DFT results

orthorhombic AuPdTi (Cmme, No. 67), 2 + 2 superlattice by optPBE-vdW => N(E) within ~0.4 eV of EF 0.579 states/eV per atom
Nb6InSn (P-4m2), 2 + 2 superlattice by r²SCAN => mass density 8.803 g/cm^3, average nearest-neighbor distance 2.721 Å, unit-cell edge length a 5.307 Å, c-axis length 10.60 Å, mean separation ⟨d⟩ between tin and its 12 closest neighbors 2.965 Å, mean separation ⟨d⟩ between indium and its 12 closest neighbors 2.965 Å
trigonal AuPtAg4 (P-3m1, No. 164), 2 + 2 superlattice by r²SCAN => mass density 13.52 g/cm^3, average nearest-neighbor distance 2.857 Å, unit-cell edge length a 2.857 Å, c-axis length 28.62 Å, mean separation ⟨d⟩ between gold and its 12 closest neighbors 2.898 Å, mean separation ⟨d⟩ between platinum and its 12 closest neighbors 2.864 Å
rhombohedral NbSeSH (R3m, No. 160), 1 + 1 superlattice by rVV10 => bulk modulus B0 56 GPa